Calculated properties

Compound & Symmetry & System & Theory & Result \\
\hline
Cr4Mn6AlIn & P4/mmm & 1 + 1 superlattice & MS2 & density of states within about 0.4 eV of the Fermi level 0.581 states/eV per atom \\
NbSTa & P2$_1$/m & periodic 2/2 multilayer & HSE06+D3(BJ) & density of states within about 0.4 eV of the Fermi level 0.390 states/eV per atom \\
molybdenum monoarsenide (MoAs) & I4$_1$md & - & DFT-PBEsol & density of states within about 0.4 eV of the Fermi level 0.655 states/eV per atom; shear modulus (Hill average) 91.37 GPa; Young's modulus (Hill average) 238.5 GPa; elastic constant C11 323.7 GPa; elastic constant C12 170.0 GPa; elastic constant C13 151.2 GPa \\
Ag$_4$Au$_2$InSn & P3m1 & periodic 2/2 multilayer & DFT (LDA) & density of states within about 0.4 eV of the Fermi level 0.297 states/eV per atom \\